With optB88-vdW, we obtain for AlB2N3 (space group Imm2) (+2% biaxial strain parallel to (010), zero out-of-plane strain) an energy relative to the unstrained cell of 12.85 meV/atom and a mean in-plane stress, positive in tension of 13.10 GPa.
Calculations on Mo2N (space group P63/mmc) with HSEsol yield a lowest optical phonon at the zone centre (negative if imaginary) of -41.37 cm⁻¹.
With r²SCAN, we obtain for Cd2Cs4SeS3 (space group Cm) an energy of formation of -1.22 eV/atom.
With PBEsol0, we obtain for Sn2Pb3Se2Te3 (space group R3m) (-2.4% uniaxial strain along [1-100], other dimensions held) a theoretical band gap of 0.63 eV.
Calculations on Al4TiIr2 (space group R-3m) with r²SCAN yield a density of 8.356 g/cm³, a mean distance to the nearest neighbour of 2.531 Å, a lattice constant a of 4.270 Å, a lattice constant c of 20.39 Å and a mean distance from the Ti site to its 14 nearest neighbours of 2.816 Å.
With PET-OMat-S (machine-learned potential), we obtain for MoRh3Al2 (space group P4/mmm) a shear modulus (Hill average) of 120.8 GPa, a Young's modulus (Hill average) of 304.9 GPa, an elastic constant C11 of 386.2 GPa, an elastic constant C12 of 99.51 GPa, an elastic constant C13 of 160.9 GPa and an elastic constant C33 of 312.0 GPa.
Calculations on C2H6Zn (space group P21/c) (at 2 GPa) with rVV10 yield a lowest optical phonon at the zone centre (negative if imaginary) of 66.98 cm⁻¹.
Calculations on CuSr2 (space group I4/mcm) with PBEsol yield a bulk modulus of 23 GPa.